DFT results

Task: estimate the r2SCAN+rVV10 result for BiScS₃ (space group R3m, no. 160) (temperature: 300).
Answer: lattice thermal conductivity along the most conductive direction at 300 K (BTE, r2SCAN) 5.37 W m-1 K-1, lattice contribution to the thermal conductivity at 300 K (directional average, single isotope per element, r2SCAN + BTE) 4.15 W m-1 K-1, 4-phonon to total scattering rate ratio for heat-carrying modes (phonon BTE, r2SCAN, 300 K) 6.1 %, phonon MFP at 50% of cumulative κL at 300 K from the Boltzmann transport equation with r2SCAN 33.6 nm, κph,a (300 K, r2SCAN BTE) 5.37 W m-1 K-1 and r2SCAN lattice thermal conductivity κL in the b direction at 300 K from the phonon Boltzmann equation 5.37 W m-1 K-1

Q: What does HSE06 with spin-orbit coupling where it matters, averaged at 300 K give for PbAuF₅ (space group C2/c, no. 15)?
A: The HSE06 mean hole effective mass mh* is 2.08 m_0.

Task: estimate the DFT-r2SCAN result for a (1 1 0)-oriented surface of CuBe₂BS₄ (space group I-4, no. 82).
Answer: E_surf 1.1 J m⁻²

Q: What does DFT-r2SCAN give for Be2VN3 (space group Cc)?
A: The formation energy from the elements is -1.1 eV atom⁻¹.

Q: What does optB86b-vdW give for HfMo2O8 (space group P-3m1)?
A: The formation energy from the elements is -2.5 eV atom⁻¹.

Q: What does DFT-r2SCAN give for cinnabar-type HgTe?
A: The formation energy from the elements is -0.2 eV atom⁻¹.
Experimentally, HgTe (F-43m) has a formation enthalpy of -7.6 kcal/mol, or -0.165 eV/atom (298 K).

Task: estimate the DFT (LDA) result for MgPdI₄ (space group P-1, no. 2).
Answer: modulus of rigidity 9 GPa and Young's modulus (Y) 22 GPa

Task: estimate the anisotropic Eliashberg theory in r2SCAN result for CuRhSe₄ (space group P2₁/c, no. 14) (spin-orbit: if heavy).
Answer: r2SCAN superconducting critical temperature from the anisotropic Eliashberg equations with any spin–orbit coupling (SOC) correction applied 0.6 K

Q: What does r2SCAN+D4 give for a (0001)-oriented surface of Hg₉Al₂Ge₄F₂₄ (space group P-3, no. 147)?
A: The E_surf is 0.3 J m⁻².

Q: What does r2SCAN+rVV10 give for the (100) surface of TaAs4 (space group C2/c)?
A: The work function φ is 4.9 eV.

Q: What does DFT-r2SCAN give for Sc₃WN (space group Pm-3m, no. 221)?
A: The calculated density is 6.56 g/cc, the formation energy with respect to competing phases is 399 meV atom⁻¹, the atomization energy per atom is 5.45 eV atom⁻¹ and the total density of states (TDOS) at EF is 1.05 per eV per atom.

Q: What does r2SCAN+DMFT at 600 K with no U on the anions, paramagnetic, from the conductivity under 0.5 eV give for Mg₇Ti₉N₁₆ (space group P-42m, no. 111)?
A: The DMFT plasma energy from the partial conductivity sum rule with a cutoff of 0.5 eV is 2.88 eV.